First-principles data

r²SCAN gives Sr₄N₂HCl in R-3m, rhombohedral a lowest optical phonon at the zone centre (negative if imaginary) of 44.10 cm⁻¹, a mean electronic relative permittivity of 4.631, a long-wavelength refractive index (mean over directions) of 2.152 and a birefringence (extraordinary less ordinary index) of -0.081.
PET-OMAD-S (machine-learned potential) predicts that Ga₇NAs₆ in I-4m2, tetragonal has a formation energy of -0.23 eV/atom.